{"compound": "gaseous SO2H2", "system": "name: dihydridodioxosulfur", "method": "binary-encounter-Bethe (BEB) theory on Hartree-Fock orbitals with an ωB97M-V threshold", "remark": "not checked against measurements", "σ_ion (total, electron impact, 200 eV) [Å²]": 4.99, "σ_ion (total, electron impact, 500 eV) [Å²]": 3.10, "σ_ion (total, electron impact, 1000 eV) [Å²]": 1.92}
{"compound": "gaseous SnH2F2", "system": "name: difluorodihydridotin", "method": "binary-encounter-Bethe (BEB) theory on Hartree-Fock orbitals with an ωB97M-V threshold", "remark": "not checked against measurements", "σ_ion (total, electron impact, 200 eV) [Å²]": 4.86, "σ_ion (total, electron impact, 500 eV) [Å²]": 3.06, "σ_ion (total, electron impact, 1000 eV) [Å²]": 1.91}
{"compound": "gaseous CF3CH2CF3", "system": "name: 1,1,1,3,3,3-hexafluoropropane", "method": "binary-encounter-Bethe (BEB) theory on Hartree-Fock orbitals with an ωB97M-V threshold", "remark": "not checked against measurements; its ionization threshold is unsure", "σ_ion (total, electron impact, 200 eV) [Å²]": 9.46, "σ_ion (total, electron impact, 500 eV) [Å²]": 6.38, "σ_ion (total, electron impact, 1000 eV) [Å²]": 4.09}
{"compound": "gaseous GeH4", "system": "name: germane", "method": "binary-encounter-Bethe (BEB) theory on Hartree-Fock orbitals with an ωB97M-V threshold", "remark": "not checked against measurements", "σ_ion (total, electron impact, 200 eV) [Å²]": 3.58, "σ_ion (total, electron impact, 500 eV) [Å²]": 1.96, "σ_ion (total, electron impact, 1000 eV) [Å²]": 1.15}
{"compound": "gaseous SbOF3", "system": "name: trifluorooxoantimony", "method": "binary-encounter-Bethe (BEB) theory on Hartree-Fock orbitals with an ωB97M-V threshold", "remark": "not checked against measurements", "σ_ion (total, electron impact, 200 eV) [Å²]": 6.48, "σ_ion (total, electron impact, 500 eV) [Å²]": 4.23, "σ_ion (total, electron impact, 1000 eV) [Å²]": 2.68}
{"compound": "gaseous OF2", "system": "name: oxygen difluoride", "method": "binary-encounter-Bethe (BEB) theory on Hartree-Fock orbitals with an ωB97M-V threshold", "remark": "not checked against measurements", "σ_ion (total, electron impact, 200 eV) [Å²]": 3.35, "σ_ion (total, electron impact, 500 eV) [Å²]": 2.28, "σ_ion (total, electron impact, 1000 eV) [Å²]": 1.47}
{"compound": "gaseous CF2Cl2", "system": "name: dichlorodifluoromethane", "method": "binary-encounter-Bethe (BEB) theory on Hartree-Fock orbitals with an ωB97M-V threshold", "remark": "not checked against measurements", "σ_ion (total, electron impact, 200 eV) [Å²]": 7.41, "σ_ion (total, electron impact, 500 eV) [Å²]": 4.59, "σ_ion (total, electron impact, 1000 eV) [Å²]": 2.84}
{"compound": "gaseous RhF5", "system": "name: rhodium pentafluoride", "method": "binary-encounter-Bethe (BEB) theory on Hartree-Fock orbitals with an ωB97M-V threshold", "remark": "not checked against measurements; its ionization threshold is unsure; Hartree-Fock's electronic state may differ from DFT's", "σ_ion (total, electron impact, 200 eV) [Å²]": 7.63, "σ_ion (total, electron impact, 500 eV) [Å²]": 5.25, "σ_ion (total, electron impact, 1000 eV) [Å²]": 3.40}